Formula, System, Functional, Remark, Result
monoclinic gallia, "Os_Ga, charge +2, spin 3/2, on the Ga site with 6 O at a mean 2.00 Å, about Cs symmetry, nucleus: O with 2 Ga at 1.90 to 2.06 Å and 1 Os at 1.92 Å, 1.92 Å from the atom with the most spin, mean of 2 alike", r²SCAN on HSE06 geometries, -, ¹⁷O CQ 4.59 MHz; Voronoi atomic spin population ρ 0.190 electrons
amorphous gallium-zinc oxide (5:1 Ga:Zn), "O atom (neighbours Ga at 1.83 Å (which has 4 O), Ga at 1.91 Å (4 O), Zn at 2.00 Å (5 O); 2.59 Å from the defect) at an O vacancy (charge 0; the missing O was bonded to 3 Ga; nearest metals Ga at 1.5 Å, Ga at 1.8 Å, Ga at 2.4 Å, Zn at 3.2 Å and Ga at 3.5 Å), 1 eV smearing, energy calibration from the experimental ZnO peak position", r²SCAN with a full core hole, not checked against measurements; a learned potential made the glass, absolute height of the 1st of 5 peaks in the oxygen K-edge absorption spectrum 1.02 Mb; cross section at the 2nd of 5 maxima in the O K-edge NEXAFS 0.90 Mb; photoabsorption cross-section σ at the 3rd of 5 O K-edge peaks 0.46 Mb; oxygen K-edge X-ray absorption cross section at peak 4 of 5 0.50 Mb; oxygen K-edge X-ray absorption cross section at peak 5 of 5 0.43 Mb
dissociation of aqueous [Co(C2H5O7P2)(H2O)3] into H⁺ and [Co(C2H4O7P2)(H2O)3]⁻, "ligand, in any protonation state: 1-hydroxyethane-1,1-diphosphonate", PBE0-D3(BJ)/SMD//B3LYP-D4 with no outer waters and a literature proton hydration energy, "the same calculation in ωB97M-V/SMD missed its lab check; the method's mean absolute error on like measurements is 4.1 log units; a ligand is largely a radical, so the oxidation state is only formal", pK_a at 25 °C 2.6
monoclinic hafnium dioxide, "Sr_Hf-V_O complex, charge -1, spin 1/2, on the O site with 3 Hf at a mean 2.08 Å, about C1 symmetry, nucleus: Hf with 7 O at 2.03 to 2.25 Å, 3.52 Å from the atom with the most spin", PBEsol on HSE06 geometries, "hardly checked against measurements for such a metal; the orbital term is left out, and may be large; the isotropic part lacks core polarization", A_iso(¹⁷⁷Hf) 19.1 MHz; ¹⁷⁷Hf dipolar HFC A_dip (A∥ = A_iso + 2A_dip) 0.72 MHz